Computed values

a-InGaZnO (In:Ga:Zn = 10:1:1), O atom (bonded to 4 In; to 3 In without the defect; 3.88 Å from the defect) at an O vacancy (charge +2; the missing O was bonded to 4 In; nearest metals In at 2.3 Å, In at 2.4 Å, In at 2.4 Å, In at 2.8 Å and In at 3.4 Å) / r2SCAN (remark: such values missed their lab check; a learned potential made the glass) / C_Q(¹⁷O) 3.17 MHz / electric field gradient asymmetry parameter 0.07
sinoite (disilicon dinitride oxide), complex formed by antisite nitrogen on the oxygen sublattice and antisite nitrogen on the oxygen sublattice (N_{O}–N_{O}), charge 0, atom: N with 1 N at 1.57 Å and 2 Si at 1.75 to 1.76 Å, part of the defect / r2SCAN ΔSCF (remark: such values missed their lab check) / ΔEB(N 1s) relative to the perfect crystal 0.65 eV / initial-state component of the nitrogen 1s XPS chemical shift, referenced to the defect-free host 1.04 eV / final-state contribution to the N 1s core-level shift relative to the perfect crystal -0.39 eV
a-InGaZnO (In:Ga:Zn = 2:2:1), O atom (bonded to 2 Ga and 2 Zn; 3.89 Å from the defect) at interstitial H (charge +1; as a hydroxyl; nearest metals Ga at 2.3 Å, Ga at 2.5 Å, Zn at 2.6 Å, In at 2.7 Å and Zn at 3.2 Å) / r2SCAN (remark: such values missed their lab check; a learned potential made the glass) / C_Q(¹⁷O) -3.17 MHz / electric field gradient asymmetry parameter 0.67
the reaction Co(tmeda)Cl2(g) + 6 SiHCl3(g) → CoSi(s) + tmeda(g) + 5 SiCl4(g) + 3 H2(g), tmeda: tetramethylethylenediamine / rev-vdW-DF2 (remark: this method missed its lab check, putting depositions too far uphill) / electronic energy of reaction -2.07 eV / reaction free energy ΔG(T = 200 °C, pi = 1 bar for each gas) -2.85 eV / reaction free energy ΔG(T = 300 °C, pi = 1 bar for each gas) -2.97 eV / reaction free energy ΔG(T = 400 °C, pi = 1 bar for each gas) -3.09 eV
V_Al–O_N defect pair at the 180° domain wall on the (10-10) plane of wurtzite AlN, zigzag 180° wall of IDB* type, supercell charge -2, defect coordinates (0.333, 0.667, 0), (-0.333, 0.333, 0) in the cell of the non-polar parent, A = 93 Å² per defect / PBEsol on r2SCAN+rVV10 geometries (remark: not checked against measurements; uncorrected for its images' field, which can attract the wall) / energy of attraction between the defect and the domain wall (negative if they repel) 0.624 eV / energy difference between the two domains (absolute value) 0.000 eV
Si(100)-(2×1) with the dangling bond of every dimer atom saturated by one H, C atom (in C11H21O2; bonded to 4 C; one of 2 alike) of reacted 2,2,6,6-tetramethyl-3,5-heptanedione (enol) (turned into C11H21O2 (with H from the slab, on Si)), surface coverage 0.42 nm⁻² / r2SCAN+rVV10 (remark: other products may be lower) / length of the shortest carbon–carbon bond 1.53 Å / max. C-C bond distance 1.55 Å / z coordinate relative to the highest non-hydrogen atom of the slab without adsorbate 3.3 Å
Ga–Cs pair (neutral atoms, isolated), spin treatment: unrestricted, state: lowest found / scalar-relativistic LDA (remark: unlike r2SCAN's) / number of excess majority-spin electrons at a distance of 0.35 Å 2 / number of excess majority-spin electrons at a distance of 0.4 Å 2
a-InGaZnO4, O atom (bonded to 2 In, 1 Ga and 1 Zn; 2.75 Å from the defect) at an O vacancy holding two H (charge 0; as one H on metal and a hydroxyl; the missing O was bonded to 3 In; nearest metals In at 2.0 Å, In at 2.1 Å, In at 2.3 Å, Zn at 3.0 Å and Zn at 3.2 Å) / LAK on r2SCAN geometries (remark: such values missed their lab check; a learned potential made the glass; it may ionize in a larger cell; includes a lasting rearrangement of the glass) / C_Q(¹⁷O) 1.65 MHz
bilayer of α-In2Se3-type Ga2S3 (fourfold side up) on α-In2Se3-type Ga2S3 (fourfold side down) in AbBcA BcAaB stacking, stacking listed bottom to top, anions in uppercase / HSE06 on r2SCAN+rVV10 geometries (remark: not checked against measurements) / calculated E_gap 2.7 eV
wurtzite-type Al0.83Sc0.17N with gadolinium substituted on 12.5% of the cation sites, zero external stress, random alloy modelled by one Al34Sc8Gd6N48 SQS / LDA / c-axis longitudinal speed of sound under open-circuit conditions 7.88 km s⁻¹
N2H4 adsorbed on Pt(111) / optB88-vdW//rev-vdW-DF2 (remark: the same calculation in rev-vdW-DF2 missed its lab check) / E_ads (negative if bound) -1.52 eV / formation energy w.r.t. NH3(g) + H2(g) 0.37 eV
aqueous-phase HCl attack cleaving the Ti–N linkage of the Ti(OH)3-NHTi(OH)3 cluster representing an oxidized titanium nitride surface, 1 M pre-complexed etchant, +3 explicit H2O, new metal-ligand bond forms first / ωB97M-V/C-PCM//B3LYP-D4 (remark: this method missed its lab check; in ωB97M-V/SMD it lies below a neighboring minimum, so is no barrier from that side; includes the metal's uptake of water; the metal may hold too few waters; forms with a further bridge, which can be much lower, were left out) / Gibbs energy of activation Δ‡G for TS1 measured from the isolated reactants (formation of the Ti-Cl bond, 25 °C) -67.4 kJ mol⁻¹
Si substituting for Co at the Σ3 (112)[1-10] symmetric tilt grain boundary in fluorite CoSi2, substituting on the most compressed Co site, one antisite atom per 1.04 nm² / r2SCAN (remark: not checked against measurements) / impurity segregation energy with respect to a substitutional lattice site in bulk CoSi2 (negative if bound) 0.56 eV
aqueous cleavage of the Si-B bond of SiH2(OH)-BH3⁻ (a cluster model of boron-doped silicon) by F⁻, adduct-free direct pathway, 1 M etchant, 3 added explicit waters / ωB97M-V/SMD//B3LYP-D4 (remark: this method missed its lab check; the change with temperature is unreliable; continuum solvation is poor at so high a charge) / Gibbs energy of activation at 80 °C taken as the largest increase from the reactants or any preceding minimum 169.6 kJ mol⁻¹ / per-bond log10 TST rate (rate in s⁻¹) for 1 M etchant at T = 80 °C -12.2
amorphous SiO2 with 4.1 OH per nm², tricarbonyl(cycloheptatriene)molybdenum adsorbed on a full inhibitor layer of (dimethylamino)trimethylsilane (bound by SiMe3(NMe2) + H* → SiC3H9* + C2H7N; 2.8 per nm²), 1.45 nm² cell, gas at 10 Pa / transition-state theory on HSE06-D3(BJ)//r2SCAN+rVV10 (remark: not checked against measurements; one patch of a glass that a learned potential made; the slab has a lower form; with estimated vibrations) / log10 of the equilibrium site occupancy (fraction of sites) by the intact molecule at 250 °C, neglecting reactions -8.5
a free-standing (010) film of 8 cation layers cut from antipolar orthorhombic (Pbca) ZrO2, indexed on a 10.1 × 5.3 × 5.1 Å cell, bare / one-shot HSE06 on r2SCAN+rVV10 orbitals and geometries (remark: not checked against measurements; the k-mesh can miss a band edge) / electron affinity measured from the bulk EC to the mean of the two surface vacuum levels 4.11 eV
gas-phase reaction Si(CH2SiMe3)(OMe)3 → Si(OMe)3 + CH2SiMe3 / ωB97M(2)//PBE0-D3(BJ) / DH_298 (bond dissociation enthalpy) 417.3 kJ mol⁻¹
gas-phase DEA channel TiCl(NH2) + e⁻ → TiCl⁻ + NH2 / PBE0-D3(BJ)//ωB97X-D3(BJ) (remark: not checked against measurements) / minimum energy thermochemically required for the reaction at 0 K 2.95 eV
the reaction HCOOH* → HCO* + OH* on Mo(111) / rev-vdW-DF2 (remark: this method missed its lab check) / activation energy from the adsorbed reactant 0.11 eV / transition-state energy referenced to the vapour-phase reactant -1.61 eV
dissociative attachment process e + YI3 → I + YI2⁻ in the gas phase / B2GP-PLYP-D3(BJ)//ωB97X-D3(BJ) (remark: not checked against measurements) / minimum energy thermochemically required for the reaction at 0 K 2.13 eV
clean W(110) surface, reaction Mo(C6H6)2 → C12H11Mo* + H* (by C-H scission) at a full inhibitor layer of acetic acid (bound by AcOH → C2H3O2* + ½ H2; 7.4 per nm²), less one molecule per cell,, 1.48 nm² supercell, gas pressure 10 Pa / transition-state theory on r2SCAN+rVV10 (remark: not checked against measurements; a higher saddle may lie on the way; a lower path may exist; a spectator ligand has slipped on or left its metal; with estimated vibrations) / log10 A (s⁻¹), reaction from the adsorbed state, 250 °C 11.9 / log10(k/s⁻¹) from the adsorbed state at 250 °C -27.0
gas-phase reaction In(NEtMe)3 + HF → InF(NEtMe)2 + HNEtMe / PBE0-D3(BJ) (remark: not checked against measurements) / reaction enthalpy change, ΔH_rxn (298 K) -68.8 kJ mol⁻¹ / reaction entropy change at 298 K, 1 bar 49 J/(mol K)
gas-phase reaction Sc(OMe)3 → Sc(OMe)2 + OMe / CCSD(T)//PBE0-D3(BJ) (remark: not checked against measurements) / DH_298 (bond dissociation enthalpy) 486.2 kJ mol⁻¹
K adatom on free-standing single-layer 1H-MoS2 with a 21.8° tilt boundary of 5- and 7-fold rings containing Mo-Mo bonds, adsorbed state, 120-atom supercell of the sheet / HSE06+rVV10 on r2SCAN+rVV10 geometries (remark: the cell has a second, opposite boundary) / absolute HOMO level on the vacuum scale, atom side -5.29 eV / lowest unoccupied level relative to vacuum on the atom side -4.61 eV